Benchmark for NH3 phase I

Density. Calculations give 0.9 g/cm³ with DFT (r2SCAN). Measurements give 0.817 g/cm³ (solid, 194 K).